DFT results

At the transition-state theory on PBEsol level, a lone Ta ad-atom on Ir(110) (remark: the same calculation in r2SCAN+rVV10 missed its lab check on barriers) shows a rate per path of hopping in the easiest direction (25 °C) of 0.0035 s⁻¹, a rate per path of hopping in the easiest direction (100 °C) of 3.1 s⁻¹, a rate per path of hopping in the easiest direction (250 °C) of 6900 s⁻¹ and a rate per path of hopping in the easiest direction (400 °C) of 500000 s⁻¹. According to r²SCAN, germanium(II) telluride (R3m) (polar rhombohedral structure, in biaxial tension in (0001), equal strains in the plane, free along its normal) (remark: past the first instability in r2SCAN) has an in-plane normal stress (along [2-1-10], at the highest stress, positive in tension) of 8.21 GPa, an in-plane normal stress (perpendicular to [2-1-10] in the plane, at the highest stress, positive in tension) of 8.21 GPa, a shortest Ge-Te distance (among the unstrained crystal's neighbours, at the highest stress) of 3.04 Å and a longest Ge-Te distance (among the unstrained crystal's neighbours, at the highest stress) of 3.37 Å. At the r²SCAN level, lateral Re diffusion within the coincidence-lattice interface of Rh(111) on Ti-terminated TiN(111) (16:13 heterointerface supercell, azimuthal angle 13.9°, misfit strain of -0.4% and -0.4% accommodated in TiN) (remark: this method missed its lab check; an idealized interface; metastable, as the host can rebuild around the defect; not relaxed in its magnetic state) shows a migration barrier of the pair of substitutional Re and a vacancy on Rh sites (along [-101]) of 2.68 eV and a migration barrier of the pair of substitutional Re and a vacancy on Rh sites (along [1-21]) of 2.68 eV. According to rev-vdW-DF2, Al(C2H5)2(EtCp) adsorbed on Al-terminated NiAl(100) (remark: this method missed its lab check; an adsorbate's ring lies on the surface, and has nearly left its metal; some starts fell apart, so it may be short-lived) has an adsorption energy (negative if bound) of -2.90 eV and a formation energy (against Al(s), CH4(g) and H2(g)) of 6.83 eV.